Calculated properties

transition-state theory with Eckart tunneling on PW6B95-D3(BJ)//ωB97X-D3(BJ) run on gas-phase proton-transfer reaction WH2Cl3 + H2 → WH3Cl2 + HCl (remark: the same calculation in ωB97M-V missed its lab check on rates; a structure keeps a stray imaginary mode; strong spin-orbit coupling is left out) finished: base-10 logarithm of the limiting high-pressure rate constant k_∞ in cm³ molecule⁻¹ s⁻¹ at 100 °C = -26.7, base-10 logarithm of the limiting high-pressure rate constant k_∞ in cm³ molecule⁻¹ s⁻¹ at 200 °C = -23.7, base-10 logarithm of the limiting high-pressure rate constant k_∞ in cm³ molecule⁻¹ s⁻¹ at 300 °C = -21.8, base-10 logarithm of the limiting high-pressure rate constant k_∞ in cm³ molecule⁻¹ s⁻¹ at 400 °C = -20.4
binary-encounter-Bethe (BEB) theory on G0W0 levels//ωB97X-D3(BJ) run on gaseous La(NH2)(NEtMe)2, name: amidobis(ethylmethylamido)lanthanum (remark: not checked against measurements) finished: maximum total ionisation cross section by electron impact = 33.7 Å², position of the maximum in the electron ionisation cross-section = 70 eV
r2SCAN+rVV10 run on a 5-atom Co cluster on Si(111), with one CH3 on each top Si atom, lowest heaped or upright form (remark: may include a change of the surface itself; an atom lies within the surface; the lowest form lies wholly beneath the top layer) finished: minimum distance to surface Si atoms = 2.23 Å, net Hirshfeld spin moment of the cluster = 4.1 Bohr magnetons, adhesion energy of the cluster to the support, without cluster relaxation energy (positive = attractive) = 13.91 eV
HSE06 run on magnesium aluminate spinel, Li_i center, μ_i = μ_i(pure element) for every species (remark: a lower state may be missing; not checked against measurements) finished: formation energy with the Fermi level at midgap = 0.45 eV, most stable charge state with the Fermi level at midgap = 1 e, E_f(q = +1, E_F = E_VBM) = -3.14 eV